First-principles data

RuH2* → RuH* + H* on Al/Ru-terminated RuAl(110) was studied in rev-vdW-DF2, where its transition-state Ru–H bond length for the bond being broken equals 1.97 Å, its ν‡ (magnitude of the imaginary frequency, fixed slab) equals 308 cm^-1, its q_ads(TS), net Bader charge equals -1.17 e and its ZPE correction to the forward barrier equals -0.04 eV.